r²SCAN run on MgNi₂Al intermetallic (#225) finished: bulk elastic modulus = 137 GPa